When AlFI$_{3}$* → AlI$_{3}$* + F* on the Al-terminated Al$_{3}$Ti(110) surface is calculated with harmonic transition-state theory on rev-vdW-DF2 (remark: this method missed its lab check on barriers; the path may rise further; only an estimate, as no saddle converged; further bonds break past the saddle), the log10 of the forward rate constant in s⁻¹ (200 °C) is 3.7, the log10 of the forward rate constant in s⁻¹ (300 °C) is 5.3, the log10 of the forward rate constant in s⁻¹ (400 °C) is 6.4 and the log10 of the backward rate constant in s⁻¹ (300 °C, per site at unit coverages) is 0.5.
When the bcc Mo(110) / fluorite AuAl2(110) junction (bottom layer first, 4 lower to 1 upper surface cells, strain at most 2.4%, close-packed rows parallel) is calculated with PBEsol + Landauer transport (remark: the same calculation in r2SCAN missed its lab check on sharp joins of pure metals; an idealized interface), the specific resistance is 2.24 fΩ m², the mean electron reflection probability (incident from the lower Mo) is 76.5 %, the mean electron reflection probability (incident from the upper AuAl2) is 55.8 % and the Landauer conductance per area is 0.2955 ×10¹⁵ S/m².
We ran LAK on r2SCAN geometries on an O atom (bonded to 1 In, 1 Ga and 1 Zn; 2.83 Å from the defect) at an O vacancy (charge +2; the missing O was bonded to 1 In and 3 Zn; nearest metals Zn at 2.4 Å, Zn at 2.4 Å, Zn at 2.4 Å, In at 2.6 Å and Zn at 3.1 Å) in amorphous phase of In-Ga-Zn-O with 1:1:4 cation stoichiometry (remark: such values missed their lab check; a learned potential made the glass; includes a lasting rearrangement of the glass) and found that its quadrupole coupling C_Q of ¹⁷O is 3.76 MHz.
We ran HISS on substitutional F at the O site in amorphous InGaZnO$_{4}$ (original O-site coordination: Ga, Zn and In at 1.81, 2.00 and 2.10 Å, respectively) (remark: a learned potential made the glass; not checked against measurements; one site in one model) and found that its reaction energy of filling the O vacancy (negative if favourable) (from ½F2, charge 0 when empty and +1 when filled, Fermi level at the conduction band minimum) is -4.30 eV and its reaction energy of filling the O vacancy (negative if favourable) (from ½F2, charge +2 when empty and +1 when filled, Fermi level at the conduction band minimum) is -4.81 eV.
We ran optB88-vdW//rev-vdW-DF2 on CHCH(C)O* → CHCHO* + C* on Ir(211) (remark: not checked against measurements) and found that its reaction energy (each species adsorbed separately) is -0.80 eV.
When the reaction Zn* + 2 HCl(g) + TMEDA(g) → Zn vacancy holding 2 H + ZnCl2(TMEDA)(g) (TMEDA = tetramethylethylenediamine) at a top Zn atom (originally bonded to 3 O) on clean wurtzite ZnO(10$\bar{1}$0) surface (A = 1.34 nm² per surface cell) is calculated with r2SCAN+rVV10 (remark: not checked against measurements), the overall reaction energy per atom removed is -3.09 eV.
When gas-phase negative ion formation via e⁻ + GeCl$_{3}$Br → GeCl$_{2}$Br + Cl⁻ is calculated with r2SCAN-D4//ωB97X-D3(BJ) (remark: not checked against measurements), the thermochemical threshold energy at 0 K is 0.06 eV.
When the gas-phase reaction YH3 + H2O → YH2(OH) + H2 is calculated with ωB97M(2)//PBE0-D3(BJ) (remark: not checked against measurements; the reactants first form a complex; the barrier from the reactants' complex may be much higher), the activation enthalpy at 298 K (one step, from separated reactants) is -110.4 kJ/mol.
We ran RPBE ΔSCF on r2SCAN+rVV10 geometries on a surface Rh atom (bonded to 9 Rh, and to C of the adsorbate; 0.1 Å above the adsorbate-free surface's top heavy atom; one of 2 alike) beside intact adsorbed CH2 on bare (111)-oriented rhodium surface (surface coverage 1.01 nm⁻²) (remark: at best metastable, as a reacted form is lower) and found that its core-level Rh 3d5/2 binding energy (from the Fermi level, calibrated to one measured line) is 307.06 eV and its core-level Rh 3d5/2 binding-energy shift (relative to the substrate's own line) is -0.16 eV.
We ran r2SCAN with semicore states on an O atom (bonded to 1 In, 2 Ga and 1 Zn at 1.84 to 2.24 Å) in amorphous phase of In-Ga-Zn-O with 2:2:1 cation stoichiometry (quenched, defect-free, sample ID 8) (remark: such values missed their lab check; a learned potential made the glass) and found that its quadrupole coupling C_Q of ¹⁷O is -3.05 MHz.
We ran harmonic transition-state theory on r2SCAN+rVV10//rev-vdW-DF2 on Al(C$_{2}$H$_{5}$)$_{3}$Cl(ads) → Al(C$_{2}$H$_{5}$)$_{2}$Cl(ads) + C$_{2}$H$_{5}$(ads) on Al-terminated theta-CuAl$_{2}$(001) (remark: the same calculation in rev-vdW-DF2 missed its lab check on barriers) and found that its log10 of the forward rate constant in s⁻¹ (200 °C) is 7.9, its log10 of the forward rate constant in s⁻¹ (300 °C) is 8.7, its log10 of the forward rate constant in s⁻¹ (400 °C) is 9.2 and its log10 of the backward rate constant in s⁻¹ (300 °C, per site at unit coverages) is 3.5.
We ran ωB97M-V//ωB97X-D3(BJ) on the reaction CuCl(CO)(g) + e⁻ → CuCl⁻(g) + CO⁺(g) + e⁻ (remark: not checked against measurements) and found that its thermochemical threshold energy at 0 K is 14.54 eV.
We ran DD-PBE0 on amorphous indium gallium oxide (In:Ga = 1:2 in atomic ratio) with interstitial hydrogen (site-averaged) (remark: a learned potential made the glass; not checked against measurements; some of its traps are shallow in r2SCAN, and may ionise in a larger cell) and found that its energy as a hydroxyl beside two trapped electrons less that as a hydride (charge -1) is -0.31 eV.
We ran r2SCAN+rVV10 on Pca21-phase ZrO$_{2}$ doped with 12.5% Y and 6.25% Ce (cation-site basis) and containing 3.12% compensating O vacancies (O-site basis) (zero stress, one Zr$_{26}$Y$_{4}$Ce$_{2}$O$_{62}$ special quasirandom structure (SQS)) (remark: the polar phase is strongly distorted) and found that its effective coordination number of O is 3.4 and its mean bond length of O is 2.165 Å.
When the aqueous cleavage of the B-N bond of B(OH)2-NHSiH3 (a cluster model of SiBN) by HF2⁻ (3 further explicit waters, etchant at 1 mol/L, associative path) is calculated with LC-ωPBE-D3(BJ)/SMD//B3LYP-D4 (remark: this method missed its lab check), the Gibbs energy of the product complex relative to the separated reactants (25 °C) is 15.3 kJ/mol.
We ran LAK + Landauer transport on the Σ21 (111) twist grain boundary in fcc Au (remark: the same calculation in r2SCAN missed its lab check) and found that its specific resistance is 0.115 fΩ m², its mean electron reflection probability is 8.93 % and its Landauer conductance per area is 0.7738 ×10¹⁵ S/m².
We ran ωB97M-V//ωB97X-D3(BJ) on the gas-phase reaction e + RhCl → Cl⁺ + Rh + 2e (remark: not checked against measurements; a ground state's spin is unsure; an atom's spin-orbit lowering may be too small) and found that its thermochemical threshold energy at 0 K is 16.72 eV.
We ran DFT (r2SCAN) on V_OH defect (one H inside an O vacancy) in a-In-Ga-Zn-O with In:Ga:Zn = 2:3:1 (charge state +1, H bonded to Ga (1.62 Å) and In (2.25 Å), closest O 2.54 Å away from H) (remark: a learned potential made the glass; this method's wavenumbers just missed their lab check) and found that its highest harmonic wavenumber of H is 1695 cm-1 and its Bader charge of H is -0.47 e.
When the reaction Si-CH3 + HF → Si-F + CH4 of one molecule with one Si-CH3 bond in amorphous porous organosilicate (SiCOH) with a 2:3 molar ratio of methyl groups to silicon (Si$_{27}$C$_{18}$O$_{45}$H$_{54}$ structural model) (site selected as typical, Si–C distance 1.84 Å, first shell of 3 O and 1 C for the attacked Si, 3 H and 1 Si for the leaving C, Si–C–neighbor angles 111°, 111°, 111°) is calculated with r2SCAN+rVV10 (remark: barely checked against measurements; the glass is a bond-switching model; probably about 0.2 eV too low, to judge by coupled cluster on molecules), the transition-state energy (relative to the free gas and the empty glass) is 1.40 eV and the activation barrier (from the molecule's lowest state beside the bond) is 1.74 eV.
We ran ωB97M-V without VV10//ωB97X-D3(BJ) on gaseous CoCl(CO)2 (name: dicarbonylchlorocobalt) (remark: not checked against measurements) and found that its mean static electronic polarizability is 10.8 Å³.
When CO adsorbed on a bare NiAl(110) slab (molecular adsorbate, areal density 1.08 nm⁻²) is calculated with RPBE (remark: the same calculation in r2SCAN+rVV10 missed its lab check), the adsorption energy (negative if bound) is -0.96 eV.
When an S atom (in O2S; bonded to 2 O, and to Si of the surface) of reacted SO2 (inserted into a surface Si-Si bond) on H–Si(100)(2×1) with one Si–H bond per dimer atom (surface coverage 0.85 nm⁻²) is calculated with PBEsol ΔSCF on r2SCAN+rVV10 geometries (remark: not checked against measurements; other products may be lower; less sure, as electrons probably drifted into a level that the hole pulls down), the core-level S 2p3/2 binding-energy shift (relative to S bonded to 2 O in gaseous SO2) is -4.69 eV.
When HBr adsorbed on Mo(110) with an Br precoverage of 5.3 nm⁻² (lateral cell area: 1.12 nm²) is calculated with optB88-vdW//rev-vdW-DF2 (remark: the same calculation in rev-vdW-DF2 missed its lab check on clean surfaces), the adsorption energy (negative if bound) is -0.34 eV and the change in adsorption energy from the clean surface (positive if weaker) is 0.17 eV.
When the aqueous cleavage of the Si-Ge bond of SiH2(GeH3)-GeH3 (a cluster model of SiGe) by water (helped by H3PO4) (3 further explicit waters, etchant at 1 mol/L, an alternative to the lowest path found, direct path with no adduct) is calculated with ωB97M-V/C-PCM//B3LYP-D4 (remark: this method missed its lab check; ωB97M-V's barriers for Ge and SiGe are far above those from measured etch rates), the Gibbs energy barrier at 25 °C (largest rise from the reactants or any minimum reached first) is 156.2 kJ/mol.
We ran r2SCAN+rVV10//rev-vdW-DF2 on the dissociation of adsorbed MoOBr$_{4}$ into adsorbed MoBr$_{4}$ and O on Mo/N-terminated β-Mo$_{2}$N(001) (remark: this method puts whole depositions too far uphill; may include the slab's own magnetism) and found that its reaction energy (each species adsorbed separately) is -0.69 eV.
We ran PBE0-D3(BJ) on the gas-phase reaction Rh(allyl)(cod) + NH3 → Rh(NH2)(cod) + propene (cod: 1,5-cyclooctadiene) (remark: not checked against measurements) and found that its reaction enthalpy at 298 K is 109.1 kJ/mol and its reaction entropy at 298 K and 1 bar is 41 J/(mol K).
When adsorbed Al(CH$_{3}$)I on Al-terminated Al$_{3}$Ta(110) is calculated with rev-vdW-DF2, the shortest bond from adsorbate Al to surface Ta is 2.70 Å, the shortest bond from adsorbate Al to surface Al is 2.85 Å, the shortest bond from adsorbate I to surface Al is 2.83 Å, the Al-C bond length within the adsorbate is 1.98 Å, the C-H bond length within the adsorbate is 1.10 Å and the Al-I bond length within the adsorbate is 2.76 Å.
We ran rev-vdW-DF2//r2SCAN+rVV10 on the reaction O-H* + AlMe2(OiPr) → O-AlMe(OiPr)* + CH4 (AlMe2(OiPr) = isopropoxodimethylaluminium) on methylated amorphous SiO2 (a model of SiOCH), with 2.8 Si-CH3 and 1.4 OH per nm² (1.45 nm² cell) (remark: not checked against measurements; one patch of a glass that a learned potential made; the slab may have a lower form) and found that its reaction energy (from the separated reactants to the adsorbed products) is -2.32 eV, its reaction energy (from the separated reactants to the separated products) is -2.16 eV and its desorption energy of the gaseous product is 0.16 eV.
We ran r2SCAN+rVV10 on polar orthorhombic ZrO$_{2}$ (space group Pca2_1) with 12.5% of the cations replaced by Y and 12.5% by Ta (cell relaxed to zero stress, single Zr$_{24}$Y$_{4}$Ta$_{4}$O$_{64}$ SQS, all units switched together through Pbcm, oxygen penetrating the cation planes) (remark: not checked against measurements) and found that its switching barrier is 124.4 meV per formula unit, its energy of the reversed state relative to the start, with the dopants left in place is 0.0 meV per formula unit and its spontaneous polarization (half the charge switched along c) is 67.2 μC/cm².
When an O atom (bonded to 2 Ga and 1 Zn; 3.30 Å from the defect) at an O vacancy holding one H (charge +1; as H on metal; the missing O was bonded to 3 Ga; nearest metals Ga at 1.8 Å, Ga at 2.0 Å, Ga at 2.2 Å, Ga at 3.1 Å and Zn at 3.1 Å) in amorphous In-Ga-Zn oxide (In:Ga:Zn = 1:4:1) is calculated with HSE06 on r2SCAN geometries (remark: such values missed their lab check; a learned potential made the glass), the quadrupole coupling C_Q of ¹⁷O is 5.67 MHz.
When the step in which adsorbed CH$_{3}$C(CH)CH$_{2}$ and adsorbed O react to give adsorbed CH$_{2}$C(CH)CH$_{2}$ and adsorbed OH on Ru(10$\bar{1}$5) is calculated with RPBE//rev-vdW-DF2 (remark: not checked against measurements), the reaction energy (each species adsorbed separately) is -0.03 eV.
When dissociative ionization of gaseous CHF$_{2}$OCH$_{3}$ to CHF$_{2}$⁺ + OCH$_{3}$ + 2e⁻ by electron impact (parent molecule: difluoromethyl methyl ether) is calculated with ωB97M-V//ωB97X-D3(BJ), the thermochemical threshold energy at 0 K is 12.87 eV.